Formula, Space group, Case, Method, Remark, Result
MgRu2Al3, P4/mmm, -, DFT-PBEsol, -, "near-Fermi-level density of states (DOS, window half-width ≈ 0.2 eV) 0.220 states/eV per atom; Voigt–Reuss–Hill shear modulus 84.95 GPa; E_Hill 207.3 GPa; elastic stiffness constant C11 273.5 GPa; elastic stiffness constant C12 94.96 GPa; elastic stiffness constant C13 82.84 GPa"
ZrTi3Nb3, P21/m, "(110) surface, 7.7 Å film", vdW-DF-cx, -, "near-Fermi-level density of states (DOS, window half-width ≈ 0.2 eV) 1.393 states/eV per atom"
NbGe, -, "film, in (001) orientation,, about 10 Å thick", DFT-r2SCAN, -, "near-Fermi-level density of states (DOS, window half-width ≈ 0.2 eV) 0.432 states/eV per atom"
TlInSe, C2/m, "(100) surface, 21.6 Å film", DFT (LDA), -, "near-Fermi-level density of states (DOS, window half-width ≈ 0.2 eV) 0.131 states/eV per atom"
HfTi2C3(110), I4/mmm, 13.3 Å film, DFT-PBEsol, -, "near-Fermi-level density of states (DOS, window half-width ≈ 0.2 eV) 0.150 states/eV per atom"
TaWN2, Cmc21, "(110) surface, 8.1 Å film", DFT-PBEsol, -, "near-Fermi-level density of states (DOS, window half-width ≈ 0.2 eV) 0.416 states/eV per atom"
Ag4Cu5, -, "film, in (001) orientation,, about 12 Å thick ({531} on the underlying cubic axes)", HSE03, -, "near-Fermi-level density of states (DOS, window half-width ≈ 0.2 eV) 0.246 states/eV per atom"
InAlAsSb, Pmmn, "(100) surface, 7.5 Å film", DFT-HSE06, doubtful, "near-Fermi-level density of states (DOS, window half-width ≈ 0.2 eV) 0.358 states/eV per atom"
Mg2Pd2Ga3, C2/m, -, WC, -, "near-Fermi-level density of states (DOS, window half-width ≈ 0.2 eV) 0.264 states/eV per atom"
Y3Al(111), Pm-3m, 10.9 Å film, SCAN+rVV10, -, "near-Fermi-level density of states (DOS, window half-width ≈ 0.2 eV) 1.309 states/eV per atom"
AgCu4Al3, P3m1, -, HISS, -, "near-Fermi-level density of states (DOS, window half-width ≈ 0.2 eV) 0.214 states/eV per atom"
NbRh, P4/mmm, "(101) surface, 9.1 Å film", DFT-HSE06, -, "near-Fermi-level density of states (DOS, window half-width ≈ 0.2 eV) 0.650 states/eV per atom"
ScNi, Pm-3m, "(110) surface, 13.3 Å film", DFT-PBEsol, -, "near-Fermi-level density of states (DOS, window half-width ≈ 0.2 eV) 0.726 states/eV per atom"
GaGeSb(11-20), R-3m, 8.4 Å film, DFT-r2SCAN, -, "near-Fermi-level density of states (DOS, window half-width ≈ 0.2 eV) 0.208 states/eV per atom"
Zr3Mn2Au(110), P4/mmm, 6.7 Å film, DFT-PBEsol, -, "near-Fermi-level density of states (DOS, window half-width ≈ 0.2 eV) 1.056 states/eV per atom; degree of spin polarisation around EF -37.82 %; maximum spin magnetic moment on a single atom 2.158 μ_B"
V3Co7, C2/m, -, DFT (LDA), -, "near-Fermi-level density of states (DOS, window half-width ≈ 0.2 eV) 0.996 states/eV per atom"
TiMo2Al(110), F-43m, 4.4 Å film, DFT-PBEsol, -, "near-Fermi-level density of states (DOS, window half-width ≈ 0.2 eV) 1.053 states/eV per atom"
In3Se4, C2/m, "(010) surface, 9.9 Å film", DFT-PBEsol, "doubtful: a missing or small moment may come from starting with too little spin, or none", "near-Fermi-level density of states (DOS, window half-width ≈ 0.2 eV) 0.111 states/eV per atom"
FeCoZn(100), I4mm, 11.4 Å film, HISS, -, "near-Fermi-level density of states (DOS, window half-width ≈ 0.2 eV) 0.160 states/eV per atom; degree of spin polarisation around EF 32.13 %"
AuAgCuIn(11-20), P3m1, 4.5 Å film, DFT-r2SCAN, doubtful, "near-Fermi-level density of states (DOS, window half-width ≈ 0.2 eV) 0.366 states/eV per atom"
InSnBi, -, "film, in (100) orientation,, about 9 Å thick, with Tl for the outermost In", vdW-DF, -, "near-Fermi-level density of states (DOS, window half-width ≈ 0.2 eV) 0.539 states/eV per atom"
Ti3Zn2O, -, "(001) film, about 8 Å thick (on the ordered crystal's own axes)", DFT-r2SCAN, -, "near-Fermi-level density of states (DOS, window half-width ≈ 0.2 eV) 0.764 states/eV per atom"
Fe3Al2, Fdd2, "(010) surface, 12.3 Å film", DFT-PBEsol, "doubtful: the cells may differ in a second way, such as a distortion that only some of them made, so their differences needn't come from the stated change", "near-Fermi-level density of states (DOS, window half-width ≈ 0.2 eV) 0.755 states/eV per atom; degree of spin polarisation around EF -23.75 %; maximum spin magnetic moment on a single atom 2.284 μ_B"
Ta3Nb4Rh(110), P4/mmm, 11.5 Å film, optB88-vdW, -, "near-Fermi-level density of states (DOS, window half-width ≈ 0.2 eV) 1.184 states/eV per atom"